r2SCAN+rVV10 run on ordered In0.75Al0.25As (P-43m), substitutional K on the In site (KIn), atomically ordered alloy finished: distance from the K atom to its nearest neighbour, As (charge 0) = 2.96 Å, displacement of the K atom from the lattice site (charge 0) = 0.89 Å, distance from the K atom to its nearest neighbour, As (charge -1) = 2.88 Å, displacement of the K atom from the lattice site (charge -1) = 0.70 Å, distance from the K atom to its nearest neighbour, As (charge -2) = 2.98 Å, displacement of the K atom from the lattice site (charge -2) = 0.90 Å